First-principles data

Q: What does DFT-HSE06 give for wurtzite-structure AlN with 8.33% of its cation sites occupied by Y (σ = 0, single SQS configuration, Al44Y4N48)?
A: The clamped static relative permittivity perpendicular to the c axis is 8.37 and the clamped static relative permittivity along the c axis is 10.24.

Q: What does rev-vdW-DF2 give for SiHCH3* dissociation to SiCH3* + H* on the NiSi(111) surface exposing both Ni and Si (remark: the surface itself rearranges; the saddle is mainly another motion than the bond's breaking)?
A: The Si-H bond length in the transition state (breaking bond) is 1.85 angstrom, the absolute value of the transition-state imaginary frequency, frozen slab is 152 cm⁻¹, the net Bader charge of the adsorbate at the transition state is 0.21 e and the ZPVE correction to the forward barrier height is -0.05 eV.

Task: estimate the r2SCAN+rVV10 result for the reaction Hf-O + H2O → Hf-OH + H-O of one molecule with one Hf-O bond in amorphous HfAl2O5 network (at one 3.89 Å bond picked for a low transition state and for a low product, with the attacked Hf bonded to 6 O, and the leaving O to 1 Al and 2 Hf at angles of 64°, 67° and 134° to the bond, with the molecule beside it, before it reacts) (remark: a learned potential made the glass; other bonds change too).
Answer: distance between the attacked Hf and the leaving O 3.75 angstrom, Hf–O distance (attacked atom to the molecule's O) 2.29 angstrom, internuclear distance r from the transferred H to the O of the attacking molecule 1.03 angstrom and interatomic distance between the departing O and the migrating H 1.55 angstrom

Q: What does rev-vdW-DF2 on r2SCAN+rVV10 geometries give for one triplet O2 molecule in F-doped silicon oxide (SiOF) with 7 at.% F (amorphous Si36F8O68 model) (most favorable site in one cell, center to nearest glass atom 3.2 Å before insertion, shortest contact after insertion 3.14 Å for O–F) (remark: not checked against measurements; the glass is a bond-switching model; the search can miss sites where the gas takes an electron or reacts)?
A: The solution energy (relative to the free gas, negative if bound) is -0.25 eV.

Task: estimate the DFT-r2SCAN result for one impact of a neutral 25 eV Ar atom on amorphous SiO2 with 1.4 free OH per nm² (incident along the normal, aimed at a point 0.1 Å from the highest Si atom, on a line that passes 1.28 Å from O at the top and 1.96 Å from H 0.1 Å above the top, slab at 0 K, at the moment of the greatest force on the projectile) (remark: not checked against measurements; one trajectory, not a mean; a learned potential made the glass).
Answer: E_pot relative to the resting slab plus the isolated projectile 11.99 eV

Q: What does ωB97M-V//ωB97X-D3(BJ) give for the gas-phase dissociation BHI2⁻ → BHI + I⁻ (remark: not checked against measurements)?
A: The dissociation energy at 0 K is 1.52 eV.

Q: What does harmonic transition-state theory on RPBE//rev-vdW-DF2 give for the bond scission of adsorbed SiCl2(CH3)2 that gives SiCl(CH3)2* and Cl* on ruthenium (0001) (remark: the reactant is unbound in this method, so this means little)?
A: The log10 of the forward rate constant in s⁻¹ at 200 °C is 4.9, the log10 of the forward rate constant in s⁻¹ at 300 °C is 6.2 and the log10 of the forward rate constant in s⁻¹ at 400 °C is 7.1.

Task: estimate the LAK on r2SCAN geometries result for an O atom (bonded to 1 In, 2 Ga and 1 Zn; 3.39 Å from the defect) at an O vacancy holding one H (charge -1; as H on metal; the missing O was bonded to 1 In, 2 Ga and 1 Zn; nearest metals Ga at 1.6 Å, In at 1.8 Å, Ga at 2.1 Å, Zn at 2.6 Å and Zn at 3.6 Å) in amorphous mixed oxide of indium, gallium and zinc in the atomic proportions 1:2:1 (remark: such values missed their lab check; a learned potential made the glass; metals trap two of the electrons, and in HSE06 such forms are almost never as stable as charge +1).
Answer: NQCC C_Q for ¹⁷O -1.88 MHz

Q: What does r2SCAN with HSE06 band edges give for Mg incorporated on the Al sublattice (Mg_Al) in cubic aluminium arsenide (remark: a further charge may be stable; this method missed its lab check)?
A: The highest stable charge state is 0.00 e and the lower limit of the stable charge states is -1 e.

Q: What does PBE0-D3(BJ)//ωB97X-D3(BJ) give for the gas-phase dissociative electron attachment e⁻ + SFCl → SF + Cl⁻ (remark: not checked against measurements)?
A: The reaction threshold energy from thermochemistry at 0 K is -0.68 eV.

Task: estimate the HSE06 (partly with r2SCAN force constants) + T-matrix and Boltzmann transport result for Rh incorporated on the In sublattice (Rh_In) in bixbyite indium sesquioxide (Ia-3) (indium site of S6 point symmetry, uncharged, [defect] = 1 × 10²⁶ m⁻³) (remark: the same calculation in r2SCAN missed its lab check).
Answer: average inverse relaxation time for phonon-defect scattering at 0.5 THz (force-constant change ΔK only) 0.0082 ns⁻¹, average inverse relaxation time for phonon-defect scattering at 1 THz (force-constant change ΔK only) 0.11 ns⁻¹, average inverse relaxation time for phonon-defect scattering at 1.5 THz (force-constant change ΔK only) 0.46 ns⁻¹, average inverse relaxation time for phonon-defect scattering at 2 THz (force-constant change ΔK only) 1.4 ns⁻¹, average inverse relaxation time for phonon-defect scattering at 3 THz (force-constant change ΔK only) 17 ns⁻¹ and average inverse relaxation time for phonon-defect scattering at 4 THz (force-constant change ΔK only) 26 ns⁻¹

Task: estimate the ωB97M-V//ωB97X-D3(BJ) result for the reactant complex of the gas-phase abstraction Ru(CH3)Cp(CO)2 + OH → Ru(CH2)Cp(CO)2 + H2O (spin-1/2 state) (remark: not checked against measurements).
Answer: enthalpy relative to the separated reactants at 298 K -11.9 kJ mol⁻¹

Task: estimate the r2SCAN+rVV10 result for the band of the O-H stretch of OH bonded to three Mg (4 modes per cell) at the reacting site before the step O-H* + SiMe3(NMe2) → O-SiMe3* + HNMe2 on hydroxylated MgO(111), with 13.1 bridging OH per nm² (slab model with a cell area of 0.9 nm²).
Answer: mean bond distance of the stretching bonds 0.954 angstrom and Cartesian force constant of the bonded pair projected onto the bond axis 52.6 eV/Å²

Q: What does HSE06 ΔSCF on r2SCAN+rVV10 geometries give for an O atom (bonded to C) of gaseous benzaldehyde (molecule in isolation)?
A: The O 1s ionization potential (IP, relative to vacuum, aligned to one experimental line) is 537.40 eV and the E_B(O 1s) − E_B(O 1s of O bonded to 2 H in gas-phase H2O) is -2.50 eV.

Task: estimate the scalar-relativistic LDA result for a free pair of neutral lithium and gallium atoms (lowest potential curve found, separated-atom asymptote set to zero) (remark: not checked against measurements).
Answer: interaction energy at a separation of 0.07 Å 11312.8 eV, interaction energy at a separation of 0.1 Å 6623.4 eV, interaction energy at a separation of 0.125 Å 4618.8 eV, interaction energy at a separation of 0.15 Å 3363.9 eV, interaction energy at a separation of 0.2 Å 1922.7 eV and interaction energy at a separation of 0.25 Å 1179.9 eV

Q: What does DFT-PBEsol give for N at the coincidence boundary between Ru (0001) and WC-prototype TaN (0001) terminated by Ta (1 solute per 1.01 nm², 16:13 surface unit cell match, twist angle 13.9°, TaN strain 2.2% and 2.2%) (remark: not checked against measurements; an idealized interface, with no sites tried inside the TaN)?
A: The solute binding energy at the most stable site relative to an interstitial site in bulk Ru, negative if bound is -3.03 eV.

Q: What does DFT-r2SCAN give for an In atom (bonded to 5 O; 3.60 Å from the defect) at interstitial H (charge +1; as a hydroxyl; nearest metals Zn at 2.2 Å, Zn at 2.6 Å, In at 2.6 Å, In at 2.7 Å and In at 2.8 Å) in amorphous mixed oxide of indium, gallium and zinc in the atomic proportions 4:2:3 (remark: not checked against measurements; a learned potential made the glass; without the cell's charged background, about 0.2 eV higher per unit of positive charge; with the core hole its sign may differ)?
A: The In 1s binding energy shift without final-state effects, relative to the In average in the defect-free film is -0.04 eV and the ΔE_B(In 1s, initial state) with respect to the same site in the defect-free cell is -0.13 eV.

Task: estimate the optB88-vdW//rev-vdW-DF2 result for AlH3(N(CH3)3)(ads) → AlH3(ads) + N(CH3)3(ads) on NiAl(110) (Al/Ni-terminated) (remark: the same calculation in rev-vdW-DF2 missed its lab check; only an estimate, as no saddle converged).
Answer: forward barrier E_a,fwd, referenced to the adsorbed reactant 0.82 eV and apparent activation energy relative to the gas-phase reactant -1.01 eV

Q: What does HISS give for a Ga vacancy near the interface of Al2O3 on GaN(0001) (GaN (0001) Ga-face against Al2O3, interface 1, 6.1 Å into GaN, site bonded to 4 N) (remark: one site in one model; a broken-symmetry spin state; the same calculation in HSE06 missed its lab check)?
A: The effective U for charge state 0 is 0.23 eV.

Q: What does optB88-vdW//rev-vdW-DF2 give for the reaction Al(N(CH3)2)3* → Al(N(CH3)2)2* + N(CH3)2* on Al/Rh-terminated RhAl(110) precovered with 12.4 F per nm² (1.77 nm² cell) (remark: the same calculation in rev-vdW-DF2 missed its lab check on clean surfaces' barriers; the layer has a lower arrangement that the search missed; the surface itself rearranges; the layer rearranges into a lower form than its reference; may include a further rebuilding of the surface)?
A: The apparent activation energy relative to the gas-phase reactant is -3.00 eV.

Q: What does DFT-r2SCAN give for Sc on Si's site paired with one Si vacancy in ScSi (Cmcm) (remark: not checked against measurements; uses lower magnetic states in which it wasn't relaxed)?
A: The migration volume along a is 16.3 Å^3, the harmonic transition state theory (hTST) attempt frequency for jumps along a is 8.1 THz and the magnitude of the imaginary frequency at the saddle point for migration along a is 2.6 THz.

Task: estimate the RPBE//r2SCAN+rVV10 result for the ligand transfer O* + BF3 → O-BF2* + F*, which hands F to a top Hf atom (originally bonded to 6 O) on HfO2(-111) (monoclinic phase, bare surface) (in-plane supercell area: 1.31 nm2) (remark: not checked against measurements).
Answer: pre-reaction adsorption energy, negative for a bound state -1.23 eV and ΔE_rxn (separated reactants → product) -0.97 eV

Q: What does rev-vdW-DF2 give for Pd3 cluster adsorbed on Si(111) with 1 ML H (H to top Si atom ratio of 1:1) (lowest energy found, reactions with the surface allowed) (remark: the same calculation in r2SCAN+rVV10 missed its lab check; it reacts with the surface, and a lower structure may well be missing)?
A: The −E_form per atom of the adsorbed cluster, relative to isolated adatoms (positive = stable) is 0.24 eV, the energy per metal atom referenced to the bulk phase of the metal is 0.75 eV and the average energy per atom needed to remove all atoms of the cluster from the surface to vacuum as free atoms is 3.27 eV.

Q: What does optB88-vdW//rev-vdW-DF2 give for NHN* dissociation to N2* + H* on the TiN(100) surface exposing both N and Ti (remark: not checked against measurements)?
A: The ΔE_r (each adsorbed species calculated separately) is -0.49 eV.